DFT results

r2SCAN+D3(BJ) gives a sheet of VSe2 in P63/mmc (2 layers) a magnetic moment of 0.35 μB/atom.